Calculated properties

compound, space group, case, measured, functional, remark, magnetic moment [μB/atom]
CrAu2Ni, I-4m2, on the lattice of CrPt2Ni, -, r2SCAN, -, 0.00
VAu3, Pm-3m, on the lattice of VRh3, -, OFR2, -, 0.87
Fe4Co8SiGe3, Pm-3m, -, -, MS1, -, 1.50
orthorhombic VPbS3, Cmc21, ferromagnetic (100) planes stacked antiferromagnetically, -, r2SCAN, -, 0.00
rhombohedral In2AgNi2Co3, R3m, -, -, PBEsol, -, 0.55
ε-iron carbide, -, -, "Fe3C (cementite, Pnma): saturation moment per atom 1.2 μB (291 K, average per Fe atom at 18 C)", MS0, -, 1.61
rhombohedral Pt3Co3Fe, R3m, in the unit cell of FeCo3Ni3, -, PBEsol, doubtful, 0.87
tetragonal NiCaO, P42/mmc, in the unit cell of CaNiN, -, r2SCAN, -, 0.00
orthorhombic RuF2Cl2, Cmmm, -, -, rVV10+SOC, not the ground state, 0.40
orthorhombic Bi2Np, Cmce, -, -, PBEsol, -, 1.28
rhombohedral RuLiC2O6, R-3, -, -, PBEsol+SOC, -, 0.09
WCo3, Pm-3n, -, -, TASK, -, 0.74